Simulation summary

| Compound | Symmetry | System | Functional | M_tot per cell [Bohr magnetons] | Largest atomic spin magnetic moment [Bohr magnetons] | Largest orbital moment magnitude on any atom [Bohr magnetons] |
|---|---|---|---|---|---|---|
| Mg7ZnO8 | #47 | P_O center (site 1 of 4), 1 in 16 | PBEsol+SOC | 0.955 | 0.266 | 0.023 |